With derived from diffusion Monte Carlo on cohesion (with LDA's fixed nodes, against r2SCAN+rVV10), we obtain for 1T-Sc$_2$CCl$_2$ a decrease in E$_{coh}$ on going to DMC of 0.28 eV atom⁻¹.
With derived from diffusion Monte Carlo on cohesion (with LDA's fixed nodes, against r2SCAN+rVV10), we obtain for cubic strontium chloride a decrease in E$_{coh}$ on going to DMC of 0.10 eV atom⁻¹.
With derived from diffusion Monte Carlo on cohesion (with LDA's fixed nodes, against r2SCAN), we obtain for cubic dicalcium silicide a decrease in E$_{coh}$ on going to DMC of 0.23 eV atom⁻¹.
Calculations on As$_2$TeSe$_2$ in No. 160 with derived from diffusion Monte Carlo on cohesion (with LDA's fixed nodes, against r2SCAN+rVV10) yield a decrease in E$_{coh}$ on going to DMC of 0.23 eV atom⁻¹.
With derived from diffusion Monte Carlo on cohesion (with LDA's fixed nodes, against r2SCAN+rVV10), we obtain for CaAlSiH in No. 156 a decrease in E$_{coh}$ on going to DMC of 0.30 eV atom⁻¹.
Calculations on BaMg2P2 in P-3m1 with derived from diffusion Monte Carlo on cohesion (with LDA's fixed nodes, against r2SCAN+rVV10) yield a decrease in E$_{coh}$ on going to DMC of 0.24 eV atom⁻¹.
With derived from diffusion Monte Carlo on cohesion (with LDA's fixed nodes, against r2SCAN+rVV10), we obtain for selenium in No. 148 a decrease in E$_{coh}$ on going to DMC of 0.23 eV atom⁻¹.
Calculations on AsSeI in No. 156 with derived from diffusion Monte Carlo on cohesion (with LDA's fixed nodes, against r2SCAN+rVV10) yield a decrease in E$_{coh}$ on going to DMC of 0.35 eV atom⁻¹.